First-principles data

Task: estimate the HSE06-D3(BJ)//r2SCAN+rVV10 result for the reaction N-H* + SiH2(NEt2)2 → N-SiH2(NEt2)* + HNEt2 (first ligand exchange) on (10-10) surface of AlN with one NH2 group on each outermost aluminum atom and one hydrogen atom on each outermost nitrogen atom (0.93 nm² surface cell).
Answer: calculated gap of the thin slab with its surface states (before the step) 4.89 eV, highest occupied level of the slab (before the step, relative to vacuum) -5.95 eV, lowest unoccupied level of the slab (before the step, relative to vacuum) -1.06 eV, calculated gap of the thin slab with its surface states (after the step, with any gaseous product gone) 4.63 eV, highest occupied level of the slab (after the step, with any gaseous product gone, relative to vacuum) -5.68 eV and lowest unoccupied level of the slab (after the step, with any gaseous product gone, relative to vacuum) -1.05 eV

Task: estimate the HSE06-D3(BJ)//r2SCAN+rVV10 result for the reaction F* + H* → HF(g) (recombinative desorption) at facing atoms of two dimer rows (Si-F and Si-H) on otherwise H-covered Si(001)-2×1 (2.36 nm² cell) (remark: its k-points omit Γ, so the gap may be too wide).
Answer: calculated gap of the thin slab with its surface states (before the step) 2.39 eV, highest occupied level of the slab (before the step, relative to vacuum) -5.73 eV, lowest unoccupied level of the slab (before the step, relative to vacuum) -3.33 eV, calculated gap of the thin slab with its surface states (at the transition state) 1.21 eV, calculated gap of the thin slab with its surface states (after the step, with any gaseous product gone) 1.56 eV and highest occupied level of the slab (after the step, with any gaseous product gone, relative to vacuum) -5.31 eV

Task: estimate the HSE06-D3(BJ)//r2SCAN+rVV10 result for the etch step (*Si)2(*SiH)GeH → the surface without it + GeH2(g) (GeH2 leaving, with its neighbour's H) on Si0.5Ge0.5(100)-(2×1), with one H on each dimer atom (at the Ge that starts bonded to H at 1.54, Si at 2.40, Si at 2.41 and Si at 2.44 Å, whose 2.41 Å bond breaks, whose 2.40 Å bond breaks, whose 2.44 Å bond breaks, 1.22 nm² cell) (remark: its k-points omit Γ, so the gap may be too wide; one random arrangement of the alloy).
Answer: calculated gap of the thin slab with its surface states (before the step) 2.07 eV, highest occupied level of the slab (before the step, relative to vacuum) -5.26 eV and lowest unoccupied level of the slab (before the step, relative to vacuum) -3.19 eV